r²SCAN+rVV10 with PBEsol's Born charges and ε∞ predicts that a rutile cell of 8 TiO<sub>2</sub> formula units with substitution of 1 Al for Ti and 1 F for O (lowest-energy configuration found, (101) film epitaxially strained to MoO<sub>2</sub>, space group P1, ideal rutile axes, single domain at 0 K and constant strain) (remark: this method missed its lab check; functionals disagree on how polar it is; for one orientation of the dopants; the cell is polar, so this may be a frozen ferroelectric's response; undoped rutile TiO2 comes out much too soft) has a permittivity between fields of ±1 MV/cm (normal to the film) of 109, a polarization induced by 1 MV/cm (normal to the film, in the stiffer sense) of 8.30 μC/cm² and an energy density stored at 1 MV/cm (normal to the film, in the stiffer sense) of 3.85 J/cm³.

r²SCAN+rVV10 with PBEsol's Born charges and ε∞ gives perovskite CaZrO3 ((111) film at -2% biaxial strain, space group P21/c, pseudocubic axes a ≤ b ≤ c, single domain at 0 K and fixed strain) (remark: not checked against measurements) a permittivity between fields of ±1 MV/cm (normal to the film) of 36.3, a polarization induced by 1 MV/cm (normal to the film) of 3.13 μC/cm² and an energy density stored at 1 MV/cm (normal to the film) of 1.56 J/cm³.